Simulation summary

| crystal | space group | case | functional | EA [eV] |
|---|---|---|---|---|
| Ca2CdO3 | Immm | (001) surface, 10.0 Å film | LDA | 1.75 |